DFT results

An inhibitor layer of butanal (bound by butanal → C4H8O*) on amorphous Al<sub>2</sub>O<sub>3</sub> with 7.2 OH per 100 Å² of surface (slab cell with a surface area of 1.11 nm²) was studied in r2SCAN+rVV10 (remark: this method missed its lab check on layers' densities and losses; one patch of a glass that a learned potential made; the slab has a lower form; this layer may not form), where its saturation coverage, until sites run out or further molecules gain over 0.5 eV less than the first equals 4.5 molecules per nm².
An inhibitor layer of benzotriazole (bound by benzotriazole → C6H4N3* + ½ H2) on clean (111) surface of copper (slab cell with a surface area of 1.48 nm²) was studied in optB88-vdW//r2SCAN+rVV10 (remark: r2SCAN+rVV10 missed its lab check on layers' densities and losses), where its saturation coverage, until sites run out or further molecules gain over 0.7 eV less than the first equals 4.7 molecules per nm².
An inhibitor layer of butanoic acid (bound by nPrCOOH + OH* → C4H7O2* + H2O) on methylated amorphous SiO2 (a model of SiOCH), with 2.8 Si-CH3 and 1.4 OH per nm² (1.45 nm² cell) was studied in ωB97M-V//r2SCAN+rVV10 (remark: r2SCAN+rVV10 missed its lab check on layers' densities and losses; another form might fill its gaps; one patch of a glass that a learned potential made; the slab may have a lower form), where its saturation coverage, until sites run out or further molecules gain over 0.6 eV less than the first equals 0.7 molecules per nm².
An inhibitor layer of benzoic acid (bound by PhCOOH + NH2* → C7H5O2* + NH3) on amorphous Si<sub>3</sub>N<sub>4</sub> with 4.3 NH<sub>2</sub> and 4.3 NH per 100 Å² of surface (slab cell with a surface area of 1.16 nm²) was studied in rev-vdW-DF2//r2SCAN+rVV10 (remark: r2SCAN+rVV10 missed its lab check on layers' densities and losses; one patch of a glass that a learned potential made; the slab has a lower form), where its saturation coverage, until sites run out or further molecules gain over 0.6 eV less than the first equals 4.3 molecules per nm².
An inhibitor layer of butyl(dimethylamino)dimethylsilane (bound by SiMe2(nBu)(NMe2) → SiC8H20N* + ½ H2) on clean (110) surface of molybdenum (slab cell with a surface area of 1.54 nm²) was studied in r2SCAN+rVV10 (remark: this method missed its lab check on layers' densities and losses), where its saturation coverage, until sites run out or further molecules gain over 1.3 eV less than the first equals 2.0 molecules per nm².
An inhibitor layer of acetic acid (bound by AcOH → C2H3O2* + ½ H2) on clean (110) surface of tungsten (slab cell with a surface area of 1.48 nm²) was studied in optB88-vdW//r2SCAN+rVV10 (remark: r2SCAN+rVV10 missed its lab check on layers' densities and losses), where its saturation coverage, until sites run out or further molecules gain over 1.6 eV less than the first equals 7.4 molecules per nm².
Within ωB97M-V//r2SCAN+rVV10, an inhibitor layer of butylphosphonic acid (bound by BuPO3H2 + OH* → PC4H10O3* + H2O) on amorphous HfO<sub>2</sub> with 6.7 OH per 100 Å² of surface (slab cell with a surface area of 1.19 nm²) (remark: r2SCAN+rVV10 missed its lab check on layers' densities and losses; one patch of a glass that a learned potential made; sensitive to the site; some protons have moved) is found to have a saturation coverage, until sites run out or further molecules gain over 1.2 eV less than the first of 3.3 molecules per nm².
An inhibitor layer of butylphosphonic acid (bound by BuPO3H2 → PC4H10O3* + ½ H2) on bare TiN(100) (1.78 nm² cell) was studied in rev-vdW-DF2//r2SCAN+rVV10 (remark: r2SCAN+rVV10 missed its lab check on layers' densities and losses; its electronic state is in doubt), where its saturation coverage, until sites run out or further molecules gain over 2.0 eV less than the first equals 5.6 molecules per nm².